{"formula": "low-cristobalite SiO2(101) carrying 4.9 surface-bound NH2 species per nm²", "case": "full inhibitor layer of butanethiol (bound by BuSH + NH2* → C4H9S* + NH3), grafting density 4.9 molecules/nm², 1.63 nm² simulation cell", "xc": "ωB97M-V//r2SCAN+rVV10", "remark": "r2SCAN+rVV10 missed its lab check on layers' densities and losses; the slab has a lower form; this layer may not form", "mean reaction energy per molecule [eV]": -0.26, "reaction energy for reinstating the most weakly bound molecule in the layer [eV]": -0.37}